According to DD-r2SCAN, Pd on C's site in C [Fd-3m] (net spin 3 μB at charge -1 and 2 μB at charge -2) has a generalised configuration coordinate offset ΔQ between the -1 and -2 charge states of 1.05 amu^½ Å and a largest atom displacement on changing charge state, -1/-2 of 0.10 Å.